DFT results

a free-standing (100) film of 6 cation layers cut from brookite (Pbca) TiO2, indexed on a 9.2 × 5.4 × 5.1 Å cell, with 1 × (O added as a peroxide) on each face per 28 Å² cell
functional: one-shot HSE06 on r2SCAN+rVV10 orbitals and geometries
remark: this method missed its lab check; the k-mesh can miss a band edge
IP (bulk VBM, average of both sides): 8.82 eV

missing N atom at the 180° domain boundary on (10-10) in wurtzite-phase AlN, the zigzag inversion boundary IDB*, charge +3, one defect per 185 Å² of wall, wall moving held flat
functional: PBEsol on r2SCAN+rVV10 geometries
remark: not checked against measurements; the path didn't fully converge; uncorrected for its images' field, which can attract the wall
energy barrier for the DW to step through the point defect, easy direction of motion: 3.859 eV
domain-wall step barrier through the defect, harder direction: 4.796 eV
overall DW propagation barrier across the defect site (easier direction): 6.098 eV
overall barrier to wall passage through the defect, higher-barrier direction: 6.102 eV

Cl_O in amorphous In-Ga oxide (In:Ga = 1:1), at an O site originally bonded to Ga at 1.88 Å, Ga at 1.90 Å, In at 2.18 Å
functional: DD-PBE0
remark: a learned potential made the glass; not checked against measurements; one site in one model; may include the glass's own relaxation
(+/−) level's depth below the conduction band minimum: -0.41 eV

electron-impact ion-pair formation from gas-phase IrHF3 giving IrHF2⁺ and F⁻
functional: PBE0-D3(BJ)//ωB97X-D3(BJ)
remark: not checked against measurements
0 K thermochemical limit for the reaction: 9.87 eV

interstitial H in amorphous In-Ga-Sn-Zn oxide (In:Ga:Sn:Zn = 2:1:1:2), charge -1, as a hydroxyl whose O is bonded to Sn at 2.11 Å, Sn at 2.39 Å, with the next O 1.96 Å from H
functional: r2SCAN
remark: a learned potential made the glass; this method's wavenumbers just missed their lab check
calculated harmonic O-H stretch frequency: 3620 cm⁻¹
O-H bond length: 0.972 Å
net atomic charge of H from Bader analysis: 0.59 e

amorphous In-Zn oxide (In:Zn = 1:2), H atom (neighbours Zn at 1.82 Å (which has 3 O), In at 1.95 Å (4 O), In at 2.17 Å (5 O); nearest O at 2.73 and 2.76 Å) at an O vacancy holding two H (charge +1; as two H on metals; the missing O was bonded to 2 In and 2 Zn; nearest metals Zn at 1.9 Å, In at 2.1 Å, In at 2.3 Å, Zn at 3.0 Å and Zn at 3.4 Å)
functional: r2SCAN
remark: a learned potential made the glass; this form is never the stable one in HSE06
s contribution to the local spin moment in the PAW sphere: 0.006 electrons

gas-phase reaction SiBr4 + HCOOH → SiBr3OCHO + HBr
functional: r2SCAN-D4//ωB97X-D3(BJ)
heat of reaction ΔH at 298 K: -1.1 kJ/mol

clean (0001) surface of ruthenium, C atom (bonded to H and 2 C, and to 2 Ru of the surface; one of 3 alike) of intact adsorbed Mo(C6H6)2, coverage 0.99 per nm²
functional: RPBE ΔSCF on r2SCAN+rVV10 geometries
remark: its lab check passed, but had no case like this; partly dissociated, with a bond stretched by over 18%; at best metastable, as a reacted form is lower
C 1s core-level binding energy relative to EF (calibrated against one experimental peak): 284.80 eV

amorphous form of InGaZnO4, O atom (bonded to 1 In, 1 Ga and 2 Zn; to 1 In, 2 Ga and 1 Zn without the defect; 2.25 Å from the defect) at an O vacancy (charge 0; the missing O was bonded to 1 In, 1 Ga and 2 Zn; nearest metals Ga at 1.7 Å, Zn at 1.8 Å, Zn at 2.3 Å, In at 2.4 Å and Zn at 3.2 Å)
functional: HSE06 on r2SCAN geometries
remark: such values missed their lab check; a learned potential made the glass
NQCC C_Q for ¹⁷O: 3.53 MHz

Rh(CH2CHCH2)(CO)* → Rh(CO)* + CH2CHCH2* on Si-terminated RhSi(011) (MnP type, lattice parameters b < a < c)
functional: RPBE//rev-vdW-DF2
remark: only an estimate, as no saddle converged
ETS − EIS, with the adsorbed reactant as initial state: 0.36 eV

diamond cubic silicon [Fd-3m], C–vacancy pair (v(Si)–C(Si)), charge -2, C1 but nearly Cs symmetry, local vibrational mode: the highest of 2
functional: r2SCAN
remark: the ground state's spin is unsure
fraction of the mode's kinetic energy localized on the defect's C atom: 0.81
higher of the kinetic energy distribution (KED) fractions for the 2 silicon atoms 1.86 Å from the defect's carbon: 0.10
mode KE fraction on one Si at 1.86 Å from defect C (lower of 2 values): 0.09
angle between ⟨110⟩ and the displacement of the defect C atom: 2 degrees

bare Mo(110) versus 4H-SiC(0001), with one H on each top Si atom, initial uptake of MoO2Cl2 with no inhibitor, precursor at 10 Pa
functional: transition-state theory on rev-vdW-DF2//r2SCAN+rVV10 (no better than guessing on published processes)
remark: this method missed its lab check on sticking probabilities; first steps on ideal surfaces, not a film's selectivity; this approach missed its lab check on selectivity; uptake on Mo(110) may be too high
log10 of the uptake rate on Mo(110) over that on H-terminated SiC (250 °C): 13.7

wurtzite gallium nitride [P63mc], Ga-site Be, charge -1
functional: r2SCAN
Be–N interatomic distance (4 closest N neighbours): 1.83 Å
Be–N bond-stretching stiffness for each of the 4 N atoms closest to Be: 1.3 eV/Å²

AlN, layered hexagonal, buckling suppressed by constraint, B dopant on 8.33% of cation sites, clamped to the wurtzite phase's (0001) plane at -3% biaxial strain, one quasi-random Al44B4N48 cell
functional: PBEsol
remark: not checked against measurements
lattice parameter a: 2.977 Å
c: 4.953 Å

electron-attachment-induced CO loss from gas-phase FeI2(CO)3 giving FeI2(CO)2⁻
functional: r2SCAN-D4//ωB97X-D3(BJ)
remark: not checked against measurements; a ground state's spin is unsure
0 K thermochemical limit for the reaction: -2.37 eV

gas-phase reaction Al(tfac)3 → Al(tfac)2 + tfac, tfac: trifluoroacetylacetonato
functional: a collision-limit estimate on ωB97M(2)//PBE0-D3(BJ)
remark: not checked against measurements; the program warned about an electronic state
upper limit of log10 k∞ (k∞ in s⁻¹) at 200 °C: -29.9
upper limit of log10 k∞ (k∞ in s⁻¹) at 300 °C: -20.9
upper limit of log10 k∞ (k∞ in s⁻¹) at 400 °C: -14.5